DFT results

When ZnCd2Mg2Li5Te5Br5 (space group Pmm2) is calculated with r2SCAN, the total magnetic moment per atom is 0.00 Bohr magnetons per atom. When Pd5B2 (space group C2/c) is calculated with r2SCAN, the total magnetic moment per atom is 0.00 Bohr magnetons per atom. We ran r2SCAN on DyGaO3 (space group Ia-3) (remark: 4f moments left out) and found that its total magnetic moment per atom is 0.00 Bohr magnetons per atom. We ran r²SCAN+rVV10 on Tl3SbSe4 (space group I-43m) and found that its total magnetic moment per atom is 0.00 Bohr magnetons per atom. We ran vdW-DF-cx on CsSi3BP4 (space group P21/m) and found that its total magnetic moment per atom is 0.00 Bohr magnetons per atom. When NbO(PO4) (space group Pna21) is calculated with r2SCAN, the total magnetic moment per atom is 0.00 Bohr magnetons per atom. We ran r2SCAN on Ta2LuB6 (space group R-3m) and found that its total magnetic moment per atom is 0.00 Bohr magnetons per atom. When VCuO3 (space group P-1) is calculated with r²SCAN+U, the total magnetic moment per atom is 0.00 Bohr magnetons per atom. We ran HSE06 on TaSnGaO6 (space group Pbcn) and found that its total magnetic moment per atom is 0.00 Bohr magnetons per atom. We ran r2SCAN on Al3CoTi2 (space group P63/mmc) and found that its total magnetic moment per atom is 0.46 Bohr magnetons per atom. We ran r2SCAN on Cd2Cs2AsTeCl (space group I4mm) and found that its total magnetic moment per atom is 0.00 Bohr magnetons per atom. We ran r2SCAN on TaZr2Si2 (space group Immm) and found that its total magnetic moment per atom is 0.00 Bohr magnetons per atom. When Cd2SbBr2 (space group P21/c) is calculated with r2SCAN, the total magnetic moment per atom is 0.00 Bohr magnetons per atom. When Mg26O25 (space group P4/mmm) is calculated with r2SCAN, the total magnetic moment per atom is 0.00 Bohr magnetons per atom. We ran r²SCAN+rVV10 on VRuO2F6 (space group C2) and found that its total magnetic moment per atom is 0.00 Bohr magnetons per atom. When OsNb3N (space group Im-3) is calculated with r2SCAN, the total magnetic moment per atom is 0.00 Bohr magnetons per atom.